* the gas-phase reaction FeCp2 + NH3 → FeCp(NH2) + CpH: ωB97M(2)//PBE0-D3(BJ) (remark: not checked against measurements; far from the other functionals) heat of reaction at 298 K (ΔH, negative if exothermic) 360.9 kJ/mol
* gas-phase reaction GaMe2(OiPr) + NH3 → GaMe(NH2)(OiPr) + CH4: r2SCAN-D4//PBE0-D3(BJ) (remark: not checked against measurements) heat of reaction at 298 K (ΔH, negative if exothermic) -51.9 kJ/mol
* the gas-phase reaction TiCl3(OMe) → TiHCl3 + HCHO: r2SCAN-D4//PBE0-D3(BJ) (remark: not checked against measurements) heat of reaction at 298 K (ΔH, negative if exothermic) 291.8 kJ/mol
* gas-phase reaction MoOF4 + Si(OH)2(OSiH3)2 → MoO(OSi(OH)(OSiH3)2)F3 + HF, second reactant: a molecular model of a geminal silanol; surface modeled: silica: PW6B95-D3(BJ)//ωB97X-D3(BJ) (remark: not checked against measurements; the new group bends back onto the metal, which a surface may not allow) heat of reaction ΔH at 298 K -18.4 kJ/mol